DFT results

With HSE06@PBE, we obtain for a sheet of HfZrSn2S8 (space group Pm) (1 layer) an electron affinity of 4.92 eV.

Calculations on a sheet of BiSbSeTe2 (space group R3m) (1 layer) with HSE06@PBE (remark: doubtful) yield an electron affinity of 4.11 eV.

With DFT (PBEsol), we obtain for the (111) surface of vacancy-ordered double perovskite Rb2TiCl6 (space group Fm-3m) (17.1 Å film) an electron affinity of 4.46 eV.

Calculations on the (001) surface plane of LiF (lithium fluoride) (space group Fm-3m) (10.0 Å slab) with DFT (PBEsol) yield an electron affinity of 0.72 eV. Measurements on LiF (Fm-3m) find an electron affinity of 1 eV (nanostructure, 15 nm nanocrystalline film on Si(001), not epitaxial, (e).

With DFT (PBEsol), we obtain for the (001) surface of Cd2As3I (space group C2/c) (11.7 Å film) an electron affinity of 4.79 eV.

With DFT (PBE), we obtain for the (11-20) surface plane of Sn₃Ge₂Si (space group P3m1) (film thickness: 4.3 Å, termination: H) an electron affinity of 3.49 eV.

With rev-vdW-DF2, we obtain for a two-dimensional structure of TlAlBr₄ (space group C2/m) (1 monolayer) an electron affinity of 3.83 eV.

With DFT (LDA), we obtain for the (100) surface plane of Li₃PS₂Se₂ (space group P-42₁m) (6.2 Å slab) an electron affinity of 3.41 eV.

Calculations on the (11-20) surface plane of Al₅As₄Sb (space group R3m) (8.2 Å slab) with DFT (r2SCAN) yield an electron affinity of 4.23 eV.

With DFT (LDA), we obtain for a two-dimensional structure of Bi₂OS₂ (space group P4/nmm) (1 monolayer) an electron affinity of 4.40 eV.

Calculations on the (100) surface plane of TiSiO₄ (titanium orthosilicate) (space group Cmmm) (12.5 Å slab) with DFT (PBE) yield an electron affinity of 6.29 eV.

With revPBE, we obtain for the (010) surface plane of Ga₂Al₃P₄As (space group Cm) (3.9 Å slab) an electron affinity of 3.49 eV.